Simulation summary

| crystal | symmetry | method | remark | result |
|---|---|---|---|---|
| Rb2CrBr4 | Cmce | r2SCAN+rVV10 | the magnetic order is undecided | maximum atomic magnetic moment μ$_{max}$ 3.57 Bohr magnetons; saturation magnetic polarisation J$_{s}$ 0.20 T; ferromagnetic stabilization energy relative to the lowest competing magnetic order 0.0 meV per magnetic atom |
| AsSeI | C2/m | diffusion Monte Carlo on cohesion (with LDA's fixed nodes, against r2SCAN+rVV10) | - | diffusion Monte Carlo correction to the cohesive energy -0.26 eV/atom |